Calculated properties

crystal  space group  system  method  remark  result
LaY2Al3O9  P-3m1  -  GGA-PBE  -  energy of formation -3.2 eV/atom
Ag1 In1 Li1 Pd1  F-43m  -  MACE-MPA-0 (machine-learned potential)  -  shear modulus (Hill average) 18.86 GPa; Young's modulus (Hill average) 52.33 GPa; elastic constant C11 81.17 GPa; elastic constant C12 75.43 GPa; elastic constant C44 49.95 GPa; Poisson's ratio (Hill average) 0.387
In2 S1 Se1  R3m  Cl$_\text{Se}$, 1 in 7  PBE+D3(BJ)  doubtful  substitution energy 0.2 eV
Nb1 Se8 Ta1 W2  Pmm2  Nb$_\text{W}^{0}$ (site 1 of 2), 24-atom cell, from the pure elements  GGA-PBE  doubtful: it includes the strain energy of another functional's geometry  defect formation energy -0.9 eV